Calculations on the gas-phase dissociative ionization e⁻ + MoCpMe(CO)3 → MoCp(CO)3 + CH3⁺ + 2 e⁻ with ωB97M-V//ωB97X-D3(BJ) (remark: not checked against measurements) yield a thermochemical threshold Eth(0 K) of 11.67 eV.
With dielectric-dependent range-separated hybrid r2SCAN, we obtain for Sc on W's site in free-standing monolayer 2H-WSe2 (remark: a further charge may be stable) a favored charge state with the Fermi energy at the gap centre of -1 e, a most positive thermodynamically stable charge of 1 e and a minimum stable defect charge q_min of -2 e.